[vdW-DF3-opt1] chalcopyrite AgInS2 in I-42d, Zn substituting for In, 1 in 8 (remark: doubtful: it includes the strain energy of another functional's geometry): energy of substitution = 0.49 eV
[PBEsol] PdGdSb(10-10) in P63mc, slab thickness = 7.9 Å: work function φ = 4.47 eV
[r2SCAN+rVV10] Ga2AlAsSb2 in Pm, neutral Al vacancy (next to 1 As and 3 Sb), 24-atom cell, from the pure elements (remark: doubtful): energy of formation = 2.50 eV
[r2SCAN] MnTi2Ba3O9 in P-3m1, neutral O vacancy (VO) (next to 2 Ti), calculated in a cell of 45 atoms: total spin moment per cell = 11 Bohr magnetons, largest atomic spin magnetic moment = 3.426 Bohr magnetons
[HSE06] SnAgNi2, thin (100)-oriented layer, ~9 Å thick ({0001} of the parent hexagonal lattice), outermost Sn replaced by Ge: density of states within about 0.2 eV of the Fermi energy = 0.391 states/eV per atom
[r2SCAN] Pd3Au3Ag in P63/m, (0001) surface, 11.7 Å film: density of states within about 0.2 eV of the Fermi energy = 0.597 states/eV per atom
[r2SCAN+SOC] Hf2Ti2Al3 in Cmmm, neutral Hf-on-Ti antisite, 28-atom cell: density of states within about 0.4 eV of the Fermi energy = 0.526 states/eV per atom
[PBEsol] macedonite (TiPbO3), Mn dopant on a Ti site (MnTi), 1 of 8 replaced: energy of substitution = 4.61 eV
[MACE-MPA-0 (machine-learned potential)] PdCo3Ti4(11-20) in R-3m, slab thickness = 8.5 Å: E_surf = 1.64 J/m2
[TM] Rb2Ag2SeTe in P-6m2, Pb substituting for Ag (next to 3 Te), 1 in 8 (remark: doubtful: it includes the strain energy of another functional's geometry): energy of substitution = 1.28 eV
[SCAN0] TlCu2BiCl6 in R-3, Sb substituting for Bi, 1 in 4: calculated largest energy gap near the Fermi level = 4.018 eV, calculated occupied-unoccupied gap = 4.018 eV
[LDA] SnPb5S6(110) in P2/m, slab thickness = 3.6 Å (remark: doubtful: it includes the strain energy of another functional's geometry): E_surf = 0.69 J/m2
[r2SCAN] Cu2GaBSeS3 in Cc: alloy formation enthalpy from the Ama2 parent compounds Cu2GaBSe4 and Cu2GaBS4 = 4.631 meV atom⁻¹
[r2SCAN] FeMoTa2(110) in Fm-3m, slab thickness = 8.8 Å: work function φ = 4.65 eV
[HSE06] Ni2Pt6Nb(100) in C2/m, slab thickness = 11.0 Å: density of states within about 0.2 eV of the Fermi energy = 0.520 states/eV per atom
[r2SCAN+SOC] TaPd3 in Pmmn, (001) surface, 14.5 Å film: work function φ = 4.77 eV